Simulation summary

clean GaAs(110) surface, surface As atom (bonded to 3 Ga, and to Ti of the adsorbate; 0.2 Å below the adsorbate-free surface's top heavy atom) beside the adsorbed product of the step Ti(NMe2)4 → Ti(NMe2)3* + NMe2*, surface coverage 0.74 nm⁻² / HSE06 ΔSCF on r²SCAN+rVV10 geometries (remark: its lab check passed, but had no case like this; its calibration, in a metal, may not carry over; the product may have lower forms) / As 3d5/2 BE (vs. E_vac of the adsorbate-free surface, one-point calibration to experiment): 45.79 eV